r²SCAN predicts that MgGe(PO₄)₂ (space group C2/m) has an average Bader volume of Mg of 5.0 Å³, an average Bader volume of Ge of 5.9 Å³, an average Bader volume of P of 2.8 Å³ and an average Bader volume of O of 13.6 Å³.